Calculated properties

A 2D slab of HfSn₃Te₂S₆ was studied in DFT (LDA), where its computed band gap E_g equals 0.0 eV.

The (100) surface of Be3Ni (I4/mmm) (9.4 Å film) was studied in DFT (PBE), where its vacuum work function equals 4.7 eV.

The (110) surface of YScInN₃ (I4mm) (9.5 Å film) was studied in hybrid DFT (HSE06), where its computed smallest direct gap equals 1.622 eV.

Within MACE-MPA-0 (machine-learned potential), CoCdAs (P4/nmm) is found to have a formation enthalpy of -0.1 eV/atom.

α-quartz silica (P3₁21) was studied in DFT (PBEsol), where its computed band gap E_g equals 5.6 eV. In experiments on it, the band gap is 9.0 eV (quartz, approximate).

Within DFT (PBEsol), the (112̄0) surface of CdSiN₂ (R3m) (4.7 Å film) is found to have a VBM depth below vacuum of 5.2 eV.

Al6P3Sb2As (Pm) was studied in TPSS, where its computed band gap E_g equals 0.8 eV.

Within DFT (PBE), V substituting for Zr (4-fold site) in Zr3GeO8 (I-42m) (8.33% V) is found to have a cell spin magnetic moment of 0.998 μ_B and a maximum local spin moment of 0.930 μ_B.

Within hybrid DFT (HSE06), SiGeAs₂O (P2₁) (remark: doubtful: it includes the strain energy of another functional's geometry) is found to have a mixing enthalpy with respect to Cmc21 Si₂As₂O and Cmc21 Ge₂As₂O of -8.125 meV atom⁻¹.

The (010) surface of Cd₂ZnSTe₂ (Imm2) (8.6 Å film) was studied in PBE0@PBE, where its EA equals 3.4 eV.

Within DFT (LDA), Sb substituting for S in PtSTe (P3m1) (11.1% Sb) (remark: doubtful) is found to have a DOS near E_F (about ±0.4 eV) of 0.294 states/eV per atom.

Within DFT (PBEsol), In₄Ga₂NSb₅ (P3m1) is found to have a computed band gap E_g of 0.0 eV.